* hydroxylated m-HfO₂(001) slab with 7.6 bridge-bonded OH per nm² of surface, O atom (in C7H12HfNO; bonded to H and Hf, and to Hf of the surface) of the adsorbed product of the step O-Hf(C5H5)(NMe2)2* + H2O → O-Hf(C5H5)(NMe2)(OH)* + HNMe2 (earlier: HfCp(NMe2)3 binds at O-H and loses NMe2 as HNMe2), coverage 0.95 × 10¹⁴ cm⁻²: HSE06 ΔSCF on r2SCAN+rVV10 geometries (remark: not checked against measurements; the product may have lower forms) E_B(O 1s) − E_B(O 1s of O bonded to 2 H in gas-phase H₂O) -3.07 eV
* Si on C's site near the interface of nitrided SiO2 on the polar faces of 4H-SiC, 0.4 Å into the 4H-SiC from interface 2, the C face, (000-1), of 4H-SiC against nitrided SiO2, at a site bonded to 1 O + 3 Si: HSE06 hybrid DFT (remark: one site in one model; one charge is only metastable; includes a wider rearrangement of the stack; not converged with the cell's size; this method missed its lab check) +2/+1 trap level above the valence band edge of 4H-SiC -0.18 eV, E_C − ε(+2/+1) of 4H-SiC 3.31 eV, (+2/+1) charge transition level above the a-SiO₂ VBM 2.09 eV, trap depth below the conduction band of amorphous SiO₂, +2/+1 transition 5.38 eV
* amorphous oxide with a metal composition of In:Ga:Zn = 1:4:1, O atom (bonded to 1 In and 2 Ga; 3.69 Å from the defect) at an O vacancy holding one H (charge -1; as H on metal; the missing O was bonded to 1 In and 2 Ga; nearest metals Ga at 1.8 Å, Ga at 2.0 Å, In at 2.5 Å, Zn at 3.3 Å and Ga at 3.4 Å): r2SCAN meta-GGA (remark: not checked against measurements; a learned potential made the glass; it may ionize in a larger cell; metals trap two of the electrons, and in HSE06 such forms are almost never as stable as charge +1; without the cell's charged background, about 0.2 eV higher per unit of positive charge; with the core hole its sign may differ) O 1s BE shift (initial state only) vs. mean O BE of the defect-free film -0.17 eV, O 1s binding energy shift without final-state effects, relative to the same atom in the absence of the defect 0.06 eV
* Ru (P63/mmc), randomly placed Ti atoms on Ru sites, 12.0 per 100 lattice sites: LDA on PBEsol geometries density of states at the Fermi level 0.86 states/(eV atom)